Crystal & Space group & Case & Theory & Remark & Result \\
\hline
O$_2$ adsorbed on the bare (111) facet of Al & - & coverage 0.91 per nm², reacted: split into 2 × O (on Al), 1 O-O bond opened & rev-vdW-DF2 & the same calculation in r2SCAN+rVV10 missed its lab check & reactive adsorption energy E$_{ads}$ vs. gas-phase adsorbate (more negative = stronger binding) -9.25 eV \\
C15 Al$_2$Lu & - & relaxed using the r2SCAN functional & LAK & - & areal ballistic conductance for transport normal to the (001) plane 0.522 ×10¹⁵ S/m²; areal ballistic conductance for transport normal to the (110) plane 0.537 ×10¹⁵ S/m²; areal ballistic conductance for transport normal to the (111) plane 0.542 ×10¹⁵ S/m² \\
IGZO (ZnInGaO$_4$) & R3m, No. 160 & Ir$_{\mathrm{Zn}}$ center & r2SCAN meta-GGA & the spin is unsure & number of unpaired electrons in the +3 charge state 0.0; number of unpaired electrons in the +2 charge state 1; number of unpaired electrons in the +1 charge state 2; on-site magnetic moment of Ir in the +2 charge state, integrated over the PAW sphere 0.62 μ_B; on-site magnetic moment of Ir in the +1 charge state, integrated over the PAW sphere 1.35 μ_B \\
W(110) (clean surface) & - & reaction Hf(OiPr)4 → C12H27HfO4* + H* (by C-H scission; Hf(OiPr)4 = tetraisopropoxohafnium) at a full inhibitor layer of acetic acid (bound by AcOH → C2H3O2* + ½ H2; 7.4 per nm²), slab cell with a surface area of 1.48 nm² & rev-vdW-DF2//r2SCAN+rVV10 & not checked against measurements; from a constrained structure, not a true saddle; the inhibitors move aside, over an unknown barrier & energy of the transition state with respect to the separated reactants 3.76 eV; activation energy E$_a$ referenced to the adsorbed state 4.51 eV; ΔE$_{TS}$, inhibited minus uninhibited surface, each at its best site 6.53 eV \\
an isolated pair of neutral Cr and Ir atoms & - & lowest electronic state found, spin-unrestricted & scalar-relativistic r2SCAN & spin-contaminated, so the true ground state's may differ & net number of unpaired spins at a separation of 2 Å 3 \\
Cl-terminated m-HfO$_2$($\bar{1}$11) (9.2 Cl nm⁻²) & - & reaction Hf* + 4 Cl* + CH3SH(g) → Hf vacancy + HfCl3(SCH3)(g) + HCl(g) at a top Hf atom (originally bonded to 4 O and 3 Cl), A = 1.31 nm² per surface cell & HSE06-D3(BJ)//r2SCAN+rVV10 & r2SCAN+rVV10 missed its lab check on which materials etch; includes the strain of a crowded layer; may include a rearrangement of the surface & overall reaction energy per removed atom 2.53 eV \\
amorphous Si$_3$N$_4$ bearing 4.3 NH$_2$ groups and 4.3 NH groups per square nanometer & - & Br atom (no bond to the surface; accepting 3 H bonds from N) of reacted HBr (split into Br (with no bond to the surface) and H (on N)), at a coverage of 0.86/nm² & HSE06 ΔSCF on r2SCAN+rVV10 geometries & its lab check passed, but had no case like this; one small patch, and a learned potential made the glass; the surface is metastable, as it has a lower form; other products may be lower & Br 3d5/2 core ionization energy (relative to the vacuum level of the surface with no adsorbate, calibrated using one experimental peak) 71.28 eV \\
oxidative attack by peroxyacetic acid on the Si–H bond of SiH$_2$F-H in aqueous medium & - & 1 M etchant, +3 explicit H2O, multi-step oxidation & ωB97M-V/SMD//B3LYP-D4 & this method missed its lab check & free energy of the pre-reaction complex with respect to the isolated reactants at 25 °C 20.5 kJ mol⁻¹; free energy of TS1 (Si–O formation with H transfer) relative to the isolated reactants at 25 °C 38.2 kJ mol⁻¹; Gibbs free energy of the intermediate (adduct) relative to the separated reactants at 25 °C 37.5 kJ mol⁻¹; relative Gibbs energy of TS2 at 25 °C (forming H-O, breaking Si-H and O-O, transferring H, separated reactants = 0) 88.8 kJ mol⁻¹; ΔG(separated reactants → product complex) at 25 °C -427.3 kJ mol⁻¹ \\
Cs–Hg pair (neutral atoms, isolated) & - & lowest-energy state found, with respect to the isolated atoms & scalar-relativistic r2SCAN & not checked against measurements & energy relative to the separated atoms at R = 0.9 Å 586.9 eV; energy relative to the separated atoms at R = 1 Å 372.3 eV; energy relative to the separated atoms at R = 1.1 Å 239.2 eV; energy relative to the separated atoms at R = 1.2 Å 156.4 eV; energy relative to the separated atoms at R = 1.3 Å 104.2 eV; energy relative to the separated atoms at R = 1.4 Å 70.65 eV \\
hydroxylated α-Al2O3(0001), with 15.3 bridging OH per nm² & - & surface O atom (bonded to H and 2 Al, and to Ta of the adsorbate; donating 2 H bonds to O; level with the adsorbate-free surface's top heavy atom; O-Al 1.92 to 2.00 Å, O-adsorbate Ta 2.21 Å) beside the adsorbed product of the step O-H* + TaCl5 → O-TaCl4* + HCl, coverage 0.73 per nm² & PBEsol ΔSCF on r2SCAN+rVV10 geometries & its lab check passed, but had no case like this; the product may have lower forms & O 1s core ionization energy (relative to the vacuum level of the surface with no adsorbate, calibrated using one experimental peak) 536.28 eV; oxygen 1s core-electron binding energy shift (ΔCEBE) from the same level in the substrate 1.94 eV \\
polar orthorhombic HfO$_2$ containing Sn on 3.12% of cation sites and uncompensated V_O on 1.56% of O sites & - & relaxed lattice parameters and positions (zero stress), one Hf$_{31}$SnO$_{63}$ SQS, no configurational averaging & r2SCAN+rVV10 & - & mean Bader charge on Sn atoms 1.46 e; mean Bader charge on Hf atoms 2.73 e; mean Bader charge on O atoms -1.36 e \\
gas-phase reaction Hf(N(CH3)2)3Cp → HfH(N(CH3)2)2Cp + CH3NCH2 & - & - & PBE0-D3(BJ) & - & imaginary frequency of the transition state (magnitude) 119 1/cm; transition-state C–H bond length for the bond being broken 2.168 Å; transition-state Hf–N bond length for the bond being broken 2.642 Å; d$_{TS}$(Hf-H), forming bond 1.919 Å \\
low-cristobalite SiO$_2$(101) with 4.9 single silanol groups per square nanometre & - & reaction O-AlMe2* → O-Al(CH2)* + CH4 (hydrogen transfer between ligands; following O-H* + AlMe3 → O-AlMe2* + CH4; the grafted Al is bonded to one O and one OH of the surface), lateral cell area of 1.63 nm² & RPBE//r2SCAN+rVV10 & not checked against measurements; a lower path may exist & barrier height 3.02 eV \\
gas-phase ion-pair formation e⁻ + Si(OH)(OtBu) → Si(OtBu)⁺ + OH⁻ + e⁻ & - & - & r2SCAN-D4//ωB97X-D3(BJ) & not checked against measurements & thermochemical onset at 0 K 9.51 eV \\
the aqueous cleavage of the Si-Si bond of Si(SiH3)(OH)2-SiH3 (a cluster model of silicon) by HO2⁻ (keeping its O-O bond) & - & 3 further explicit waters, etchant at 1 mol/L, associative path & LC-ωPBE-D3(BJ)/SMD//B3LYP-D4 & this method missed its lab check & free energy of the pre-reaction complex with respect to the isolated reactants at 25 °C -12.4 kJ mol⁻¹; G$_{rel}$ of the 1st TS (forming Si–O bond, 25 °C, zero at separated reactants) 19.7 kJ mol⁻¹; Gibbs free energy of the intermediate (adduct) relative to the separated reactants at 25 °C 8.7 kJ mol⁻¹; free energy of the second transition state (Si–Si bond breaking with hydrogen transfer) with respect to the isolated reactants at 25 °C 34.4 kJ mol⁻¹; ΔG(separated reactants → product complex) at 25 °C -93.9 kJ mol⁻¹ \\
the reaction BH2* → BH* + H* on Mo(110) & - & - & harmonic transition-state theory on r2SCAN+rVV10//rev-vdW-DF2 & the same calculation in rev-vdW-DF2 missed its lab check on barriers & log₁₀ of the forward rate constant k$_f$ (s⁻¹) at 200 °C 9.4; log₁₀ of the forward rate constant k$_f$ (s⁻¹) at 300 °C 10.1; log₁₀ of the forward rate constant k$_f$ (s⁻¹) at 400 °C 10.5; log10 of the reverse rate coefficient in s⁻¹ per surface site at 300 °C, for unit coverages of the reacting species 10.1 \\
the aqueous conversion of [In(CHN4)(H2O)5]²⁺ (octahedral, singlet, ligand bound by 1 ring N) to [In(CHN4)(H2O)6]²⁺ (pentagonal bipyramidal, singlet, ligand bound by 1 ring N) & - & balanced by liquid water; ligand, in any protonation state: tetrazolate & r2SCAN-D4/SMD//B3LYP-D4 with no outer waters & not checked against measurements & standard-state Gibbs free energy change (25 °C) 7.8 kJ mol⁻¹ \\
lutetium monosilicide (LuSi) & Cmcm, No. 63 & migration of a lattice Lu atom into a neighboring V_Lu site, 3.75 Å hop along (0, 0, -1) in fractional coordinates & LAK + a wind-force scattering model & the same calculation in r2SCAN missed its lab check; its sign is often wrong in transition metals & K (= Z*$_w$·ρ, j ∥ jump direction, negative along the electron flow) -217 μΩ·cm \\
the gas-phase dissociation Hf(SMe)4⁺ → Hf(SMe)3 + SMe⁺ & - & - & ωB97M-V//ωB97X-D3(BJ) & not checked against measurements & dissociation energy D_0 4.94 eV \\
clean Si(001)-(2×1) surface with a nearby C atom in the nearest equivalent top site without a bond to the reaction site & - & reaction GeH4(g) → GeH3* + H* (dissociative adsorption) at the two atoms of one dimer (bare Si and bare Si), lateral cell area of 2.36 nm² & transition-state theory on r2SCAN+rVV10 & this method missed its lab check on barriers & log10 r (r in s⁻¹ per free site), from the gas phase at 1 Torr and 400 °C 3.6; log10 r (r in s⁻¹ per free site), from the gas phase at 1 Torr and 600 °C 3.5; log10 r (r in s⁻¹ per free site), from the gas phase at 1 Torr and 800 °C 3.5; log10 r (r in s⁻¹ per free site), from the gas phase at 1 Torr and 1000 °C 3.5; base-10 logarithm of the rate constant (s⁻¹) at 400 °C, with the adsorbed state as the initial state 10.2; base-10 logarithm of the rate constant (s⁻¹) at 600 °C, with the adsorbed state as the initial state 10.7 \\
H-covered Si(110) & - & reaction H* + H* → H2(g) (recombinative desorption) at two top atoms that surface each other across a trough (Si-H and Si-H), lateral cell area of 1.25 nm² & rev-vdW-DF2//r2SCAN+rVV10 & r2SCAN+rVV10 missed its lab check on barriers & barrier height 2.30 eV; E$_a$,rev (from adsorbed products) 0.10 eV \\
CoAl film growth from CoCl$_2$–AlH$_3$(N(CH$_3$)$_3$) thermal ALD cycles on CoAl(110) terminated by both aluminum and cobalt & - & doses: 10 Pa for 2 s then 100 Pa for 10 s, with 5 s purges & a mean-field microkinetic model on optB88-vdW//rev-vdW-DF2 (worse than guessing on published processes) & this model missed its lab check; growth from the precursor alone may be false; growth; the amount may depend on the film's assumed reach; the co-reactant alone keeps depositing its own metal; may be a numerical spike; the outcome rests on a by-product's vapour pressure, which is very unsure & net Al GPC at 100 °C 23 atoms/nm²; net Co GPC at 100 °C 23 atoms/nm² \\
gaseous W(NH2)3 & - & name: triamidotungsten & ωB97X-D3(BJ) & - & energy of zero-point vibrations 2.046 eV \\
the gas-phase dissociation IrF2(OH) → IrF(OH) + F & - & - & CCSD(T)//ωB97X-D3(BJ) & not checked against measurements & bond dissociation energy (BDE) at 0 K 3.38 eV \\
the gas-phase dissociative electron attachment e⁻ + Ti(vinyl)Cl3 → Ti(vinyl)Cl2⁻ (rearranged) + Cl & - & - & B2GP-PLYP-D3(BJ)//ωB97X-D3(BJ) & not checked against measurements & thermochemical onset at 0 K 2.71 eV \\
gallium(III) antimonide (GaSb) & F$\bar{4}$3m, No. 216 & 30° Shockley partials, Burgers vector 1/6⟨112⟩, line along ⟨110⟩, glide plane (111), core structure: Ga core: glide set, with its core atoms paired along the line; Sb core: glide set, unreconstructed, dipole array with cores 21 Å apart & r2SCAN meta-GGA & not checked against measurements & lowest Voronoi volume change per atom with respect to the bulk, Ga core -5.3 %; maximum change in atomic Voronoi volume relative to bulk at the Ga core 9.7 % \\
TiO$_2$(101) (anatase, clean surface) & - & surface Ti atom (bonded to 5 O, and to N of the adsorbate; 0.5 Å below the adsorbate-free surface's top heavy atom) beside the adsorbed product of the step Hf(NMe2)4 → Hf(NMe2)3* + NMe2*, at a coverage of 0.86/nm² & r2SCAN ΔSCF on r2SCAN+rVV10 geometries & its lab check passed, but had no case like this; its calibration, in a metal, may not carry over; the product may have lower forms; less sure, as electrons probably drifted into a level that the hole pulls down; less sure for a transition metal in a compound & Ti 2p3/2 core ionization energy (relative to the vacuum level of the surface with no adsorbate, calibrated using one experimental peak) 462.70 eV \\
the reaction TaCp(CO)4(g) + 3/2 [AlI3]2(g) + 5 H2(g) → Al3Ta(s) + CpH(g) + 4 CO(g) + 9 HI(g) & - & - & CCSD(T) with measured sublimation enthalpies and rev-vdW-DF2's formation energy of the solid & - & ΔH$_{rxn}$(298 K) 11.25 eV \\
Co/Si-terminated CoSi(100) with adsorbed Co(CH$_2$CHCH$_2$)(CO)$_2$ & - & - & rev-vdW-DF2 & - & smallest bond length between Co of the adsorbate and Si of the surface 2.28 Å; shortest bond from adsorbate Co to surface Co 2.58 Å; smallest bond length between C of the adsorbate and Co of the surface 1.92 Å; max. Co-C bond length (adsorbate) 2.10 Å; longest C-C bond length in the adsorbate 1.48 Å; max. C-O bond length (adsorbate) 1.18 Å \\
beta-gallia & C2/m, No. 12 & C$_{\mathrm{Ga}}$ center, 4i Wyckoff site, 4 O neighbours, mean distance 1.85 Å, chemical potentials set to the elemental phases & rev-vdW-DF2 with HSE06 band edges & not checked against measurements & formation energy (E$_F$ = E$_g$/2) 2.72 eV; thermodynamically stable charge state at E$_F$ = E$_{VBM}$ + E$_g$/2 1 e \\
m-ZrO$_2$($\bar{1}$11) hydroxylated with 4.5 bridging OH nm⁻² & - & reaction O-H* + Ru(EtCp)2 → O-Ru(EtCp)* + EtCpH (Ru(EtCp)2 = bis(ethylcyclopentadienyl)ruthenium) at a full inhibitor layer of butanethiol (bound by BuSH + OH* → C4H9S* + H2O; 3.0 per nm²), slab cell with a surface area of 1.33 nm² & rev-vdW-DF2//r2SCAN+rVV10 & not checked against measurements; from a constrained structure, not a true saddle & energy of the transition state with respect to the separated reactants 2.85 eV; activation energy E$_a$ referenced to the adsorbed state 3.60 eV; ΔE$_{TS}$, inhibited minus uninhibited surface, each at its best site 1.97 eV \\
dissociative (e,2e) reaction of gas-phase ZrCl$_3$(NH$_2$) leading to neutral ZrCl$_2$(NH$_2$) and the Cl⁺ ion & - & - & B2GP-PLYP-D3(BJ)//ωB97X-D3(BJ) & not checked against measurements & thermochemical onset at 0 K 17.89 eV \\